First-principles data

Q: What does TASK give for H interstitial near the nitrided SiO2/4H-SiC interface on the polar faces (in a-SiO2 at a distance of 0.2 Å from interface 2, where the 4H-SiC (000-1) C face meets nitrided SiO2, attached to 1 N when q = +1 and 1 C when q = -1) (remark: one site in one model; a metastable level in HSE06; includes a wider rearrangement of the stack; its rebonding leaves an atom further out short of a bond; the same calculation in HSE06 missed its lab check)?
A: The Fermi level above the 4H-SiC VBM at which charge states +1 and 0 have equal formation energy is 0.98 eV and the Fermi level above the 4H-SiC VBM at which charge states 0 and -1 have equal formation energy is 1.23 eV.